DFT results

ferroelectric orthorhombic HfO<sub>2</sub>, Sc-Al pair (ScHf–AlHf) by PBE0 → E<sub>bind</sub> (Al<sub>Hf</sub><sup>-</sup> + Sc<sub>Hf</sub><sup>-</sup> -> (Al<sub>Hf</sub>–Sc<sub>Hf</sub>)<sup>2-</sup>, energy released on pairing) -0.08 eV